Simulation summary

Formula  Space group  Method  Result  measured
tetragonal TaCoRu2  P4/mmm  r2SCAN meta-GGA  states at the Fermi level per eV per atom of its element (Ta 5d) 0.36; states at the Fermi level per eV per atom of its element (Co 3d) 0.97; states at the Fermi level per eV per atom of its element (Ru 4d) 0.95  -
tetragonal Cu12AuGa3  P4/mmm  r2SCAN meta-GGA  states at the Fermi level 0.27 per eV per atom  -
monoclinic CaMg3Au  P2_1/m  r2SCAN meta-GGA  states at Fermi level with spin-orbit coupling 0.50 per eV per atom  -
RbMgAlCl6  P-31c  r2SCAN+rVV10  hole mass (in the ab plane) 4.2 m_e  -
hexagonal Zr2V3Si  P6_3/mmc  r2SCAN meta-GGA  mean Bader charge (Zr) 1.13 e; mean Bader charge (V) -0.19 e; mean Bader charge (Si) -1.68 e  -
rhombohedral CaCuZn2  R3m  r2SCAN meta-GGA  states at the Fermi level per eV per atom of its element (Ca 3d) 0.49; states at the Fermi level per eV per atom of its element (Cu 3d) 0.075; states at the Fermi level per eV per atom of its element (Zn 3d) 0.008  -
CsLuFeS3  Cmcm  r2SCAN+rVV10  quadrupole coupling size (Lu) 592 MHz; highest NQR line (Lu) 122 MHz; field gradient Vzz (Fe) 16.1 ×10²¹ V/m²; field gradient's asymmetry (Fe) 0.31  -
orthorhombic TiNiRhCu  Pmmm  r2SCAN meta-GGA  reflectance (450 nm) 65 %; reflectance (550 nm) 69 %; reflectance (633 nm) 67 %; reflectance (650 nm) 66 %  -
monoclinic C10H16Cl5Cu3N4Se2  C2/c  r2SCAN+rVV10  mean Bader charge (N) -1.32 e; mean Bader charge (H) 0.10 e; mean Bader charge (Cu) 0.63 e; mean Bader charge (C) 0.46 e; mean Bader charge (Se) 0.23 e; mean Bader charge (Cl) -0.66 e  -
orthorhombic Y6MgPd2  Immm  r2SCAN meta-GGA  nearest neighbours (Y–Pd) 2.76 Å; nearest neighbours (Y–Mg) 3.14 Å  -
simple cubic bismuth  -  r2SCAN+rVV10  shear modulus 20.4 GPa; Young's modulus 54.3 GPa; Poisson ratio 0.33; density 10.3 g/cm³; hydrostatic bulk modulus 54.0 GPa; universal anisotropy index 7.2  Bi (A7, R-3m): density = 9.8 g/cm³ (293 K); Bi (I, R-3m): bulk modulus = 31.5 GPa; Bi (R-3m): shear modulus = 12 GPa, Young's modulus = 31.716 GPa (polycrystal); Bi (rhombohedral): Poisson's ratio = 0.33 (polycrystal, derived from measured elastic moduli)
AgCu2PdF8  C2/m  r2SCAN+U  net magnetic moment 0.06 μB/atom  -